1. TaSbO4F2 (P-3m1): DFT (r2SCAN) theoretical density 5.67 g/cc, formation energy with respect to competing phases 39 meV/atom, cohesive energy 5.42 eV atom⁻¹
2. Bi4AuMn (P2_1/c): DFT (r2SCAN) bulk modulus B0 57 GPa
3. IrRe (P-6m2): DFT (r2SCAN) E_surf for the lowest-energy termination of the most easily formed face 2.26 J/m2, work function Φ for the most stable facet and termination 5.05 eV
4. Ta3InCdHgTl2O14 (C2/m): r²SCAN+rVV10 shear modulus μ 70 GPa, Young's modulus of elasticity 185 GPa
5. TaGaNaN3 (P6_3mc): hybrid DFT (HSE06) computed smallest direct band-gap energy Eg,dir 2.26 eV
6. SrLaMnAlO6 (F-43m): DFT-PBEsol atomic volume 10.8 A^3/atom
7. GaCu2O4 (I4_1/amd), neutral missing O atom, O-rich limit: DFT (r2SCAN) defect formation energy 2.08 eV
8. SrLaAlTiO6 (P4mm): hybrid DFT (HSE06) computed band gap 3.36 eV